Computed values

## InGaZnO4 in a low-density amorphous state at 5.53 g/cm³, Zn atom (bonded to 4 O; 3.37 Å from the defect) at interstitial H (charge +1; as a hydroxyl; nearest metals Zn at 2.5 Å, Zn at 2.5 Å, In at 2.8 Å, Zn at 3.4 Å and In at 3.5 Å)
r²SCAN results
remark: such values missed their lab check; a learned potential made the glass
quadrupole coupling C_Q of ⁶⁷Zn: 45.5 MHz
field-gradient asymmetry η: 0.46

## amorphous In-Ga-Zn-O (In:Ga:Zn = 5:1:6), Zn atom (bonded to 5 O at 1.99 to 2.10 Å), undefected host, quenched structure no. 3
LAK on r2SCAN geometries results
remark: such values missed their lab check; a learned potential made the glass
quadrupole coupling C_Q of ⁶⁷Zn: 23.4 MHz

## amorphous In-Ga-Zn-O (In:Ga:Zn = 1:1:4), Zn atom (bonded to 4 O; 2.79 Å from the defect) at an O vacancy (charge +2; the missing O was bonded to 4 Zn; nearest metals Zn at 2.0 Å, Zn at 2.1 Å, Zn at 2.2 Å, Zn at 2.8 Å and Zn at 3.3 Å)
HSE06 on r2SCAN geometries results
remark: such values missed their lab check; a learned potential made the glass
quadrupole coupling C_Q of ⁶⁷Zn: 17.4 MHz

## amorphous In-Ga-Zn oxide (In:Ga:Zn = 1:3:6), Zn atom (bonded to 4 O at 1.88 to 2.04 Å), defect-free, quenched sample 3
r²SCAN results
remark: such values missed their lab check; a learned potential made the glass; the sign means little, as η is near 1
quadrupole coupling C_Q of ⁶⁷Zn: -22.4 MHz
field-gradient asymmetry η: 0.93

## a-In-Zn-O (cation ratio In:Zn = 1:3), Zn atom (with a share of the trapped electrons; neighbours O at 1.93, 1.95 and 2.08 Å; nearest metal Zn at 2.44 Å; 1.69 Å from the defect) at an O vacancy holding one H (charge -1; as H on metal; the missing O was bonded to 4 Zn; nearest metals Zn at 1.3 Å, Zn at 1.7 Å, Zn at 1.7 Å, Zn at 2.8 Å and In at 3.3 Å)
r²SCAN results
remark: such values missed their lab check; a learned potential made the glass; it may ionize in a larger cell; metals trap two of the electrons, and in HSE06 such forms are almost never as stable as charge +1; includes a lasting rearrangement of the glass; the sign means little, as η is near 1
quadrupole coupling C_Q of ⁶⁷Zn: 24.5 MHz
field-gradient asymmetry η: 0.97

## a-Ga-Zn-O (cation ratio Ga:Zn = 1:1), Zn atom (bonded to 4 O; 3.66 Å from the defect) at an O vacancy (charge +2; the missing O was bonded to 2 Ga and 1 Zn; nearest metals Zn at 2.7 Å, Ga at 2.7 Å, Ga at 3.1 Å, Zn at 3.7 Å and Ga at 3.8 Å)
r²SCAN results
remark: such values missed their lab check; a learned potential made the glass
quadrupole coupling C_Q of ⁶⁷Zn: -12.4 MHz
field-gradient asymmetry η: 0.82

## a-Ga-Zn-O (cation ratio Ga:Zn = 1:5), Zn atom (bonded to 4 O; 2.96 Å from the defect) at interstitial H (charge -1; as a hydroxyl; nearest metals Zn at 2.5 Å, Zn at 2.6 Å, Zn at 2.7 Å, Zn at 3.0 Å and Zn at 3.0 Å)
LAK on r2SCAN geometries results
remark: such values missed their lab check; a learned potential made the glass; it may ionize in a larger cell; metals trap two of the electrons, and in HSE06 such forms are almost never as stable as charge +1
quadrupole coupling C_Q of ⁶⁷Zn: 27.9 MHz

## a-In-Zn-O (cation ratio In:Zn = 1:2), Zn atom (neighbours O at 1.85, 1.98 and 2.03 Å; H at 1.69 Å; nearest metal Zn at 2.83 Å; 1.69 Å from the defect) at an O vacancy holding two H (charge +2; as one H on metal and a hydroxyl; the missing O was bonded to 2 In and 2 Zn; nearest metals Zn at 2.0 Å, In at 2.1 Å, In at 2.6 Å, Zn at 3.0 Å and Zn at 3.0 Å)
r²SCAN results
remark: such values missed their lab check; a learned potential made the glass
quadrupole coupling C_Q of ⁶⁷Zn: -20.7 MHz
field-gradient asymmetry η: 0.77

## amorphous In-Ga-Zn-O (In:Ga:Zn = 1:1:2), Zn atom (bonded to 4 O at 1.95 to 2.05 Å) (the higher in coupling of 2 such), undefected host, quenched structure no. 1
HSE06 on r2SCAN geometries results
remark: such values missed their lab check; a learned potential made the glass
quadrupole coupling C_Q of ⁶⁷Zn: 16.0 MHz

## amorphous In-Ga-Zn-O (In:Ga:Zn = 2:1:2), Zn atom (bonded to 4 O; 3.72 Å from the defect) at interstitial H (charge -1; as H on metal; nearest metals Zn at 1.6 Å, Ga at 1.8 Å, In at 3.0 Å, Zn at 3.5 Å and In at 3.5 Å)
LAK on r2SCAN geometries results
remark: such values missed their lab check; a learned potential made the glass; usually not the lowest form at this charge; includes a lasting rearrangement of the glass
quadrupole coupling C_Q of ⁶⁷Zn: 13.4 MHz